Simulation summary

amorphous SiO2 with 4.1 OH groups/nm², surface O atom (bonded to Si, and to Si of the adsorbate; 0.5 Å below the adsorbate-free surface's top heavy atom; one of 3 alike) beside the adsorbed product of the step O-H* + (O)2SiCl2* → (O)3SiCl* + HCl (earlier: SiCl4 binds at O-H and loses Cl as HCl, then the grafted group loses Cl as HCl to another O-H), θ = 0.69 nm⁻² | PBEsol ΔSCF on r2SCAN+rVV10 geometries (remark: its lab check passed, but had no case like this; one small patch, and a learned potential made the glass; the surface is metastable, as it has a lower form; the product may have lower forms) | core-level O 1s binding energy (from the vacuum level of the adsorbate-free surface, calibrated to one measured line): 538.27 eV | core-level O 1s binding-energy shift (relative to the substrate's own line): 0.10 eV